DFT results

alpha-quartz SiO$_2$ (space group P3$_2$21), biaxial ε$_∥$ = -1.2%, (0001) plane by Vashishta (force field) -> strain energy 0.854 meV per atom, mean in-plane stress (negative in compression) -0.926 GPa
cubic PbTiO$_3$ by DFT (PBEsol) -> ΔE$_f$ -2.4 eV atom⁻¹ [experimental value: PbTiO3 (tetragonal, P4mm): formation enthalpy = -1145.2 kJ/mol (298 K)]